Simulation summary

- gas-phase dissociation Te(iPr)F⁺ → Te(iPr)⁺ + F: ωB97M-V//ωB97X-D3(BJ) (remark: not checked against measurements) dissociation energy at 0 K 3.48 eV
- the gas-phase dissociation TaCl3(NH2)⁺ → TaCl3⁺ + NH2: ωB97M-V//ωB97X-D3(BJ) (remark: not checked against measurements) dissociation energy at 0 K 4.90 eV
- gas-phase fragmentation of precursor ion Ir(PF<sub>3</sub>)<sub>4</sub>⁺ to product ion Ir(PF<sub>3</sub>)<sub>3</sub>⁺ and neutral PF<sub>3</sub>: ωB97M-V//ωB97X-D3(BJ) (remark: not checked against measurements) dissociation energy at 0 K 2.20 eV
- gas-phase fragmentation of the rearranged HfH<sub>2</sub>Cl<sub>2</sub>⁺ cation to HfHCl<sub>2</sub>⁺ and atomic hydrogen: ωB97M-V//ωB97X-D3(BJ) (remark: not checked against measurements) dissociation energy at 0 K 1.69 eV
- gas-phase dissociation WO2(OiPr)2⁺ → WO2(OiPr) + OiPr⁺ (rearranged): ωB97M-V//ωB97X-D3(BJ) (remark: not checked against measurements) dissociation energy at 0 K 0.54 eV
- the gas-phase dissociation AlMe2(PH3)⁻ → AlMe(PH3)⁻ + CH3: ωB97M-V//ωB97X-D3(BJ) (remark: not checked against measurements) dissociation energy at 0 K 2.77 eV
- gas-phase dissociation Hf(NMe2)(OH)2⁻ → Hf(OH)2 + NMe2⁻: ωB97M-V//ωB97X-D3(BJ) (remark: not checked against measurements) dissociation energy at 0 K 3.52 eV
- formation of CH<sub>2</sub>Cl⁻ and F from the weakly bound fragment complex CH<sub>2</sub>FCl⁻ in the gas phase: ωB97M-V//ωB97X-D3(BJ) (remark: not checked against measurements) dissociation energy at 0 K 4.33 eV
- gas-phase dissociation Mo(O)Me⁺ → MoMe⁺ + O: ωB97M-V//ωB97X-D3(BJ) (remark: not checked against measurements; unsure, as CCSD(T) disagrees) dissociation energy at 0 K 5.62 eV
- the gas-phase dissociation RhClBr⁺ → RhCl + Br⁺: ωB97M-V//ωB97X-D3(BJ) (remark: not checked against measurements; a ground state's spin is unsure) dissociation energy at 0 K 4.21 eV
- dissociation of gaseous InH<sub>2</sub>(NH<sub>2</sub>)⁺ into InH(NH<sub>2</sub>) and H⁺: ωB97M-V//ωB97X-D3(BJ) (remark: not checked against measurements) dissociation energy at 0 K 7.97 eV
- gas-phase dissociation BCl(OEt)⁻ (in loosely held pieces) → B(OEt)⁻ (as loosely held pieces) + Cl: ωB97M-V//ωB97X-D3(BJ) (remark: not checked against measurements) dissociation energy at 0 K 3.53 eV
- gas-phase fragmentation of precursor ion SbCl<sub>2</sub>(SH)⁺ to product ion SbCl<sub>2</sub>⁺ and neutral SH: ωB97M-V//ωB97X-D3(BJ) (remark: not checked against measurements) dissociation energy at 0 K 1.27 eV
- dissociation of gaseous TiHF⁺ into TiF and H⁺: ωB97M-V//ωB97X-D3(BJ) (remark: not checked against measurements) dissociation energy at 0 K 8.70 eV
- gas-phase fragmentation of the SnCl<sub>4</sub>(PH<sub>3</sub>)⁻ anion to SnCl<sub>4</sub>⁻ and neutral PH<sub>3</sub>: ωB97M-V//ωB97X-D3(BJ) (remark: not checked against measurements) dissociation energy at 0 K 0.08 eV
- dissociation of gaseous ZrH<sub>2</sub>⁺ into ZrH and H⁺: ωB97M-V//ωB97X-D3(BJ) (remark: not checked against measurements; a ground state's spin is unsure) dissociation energy at 0 K 9.64 eV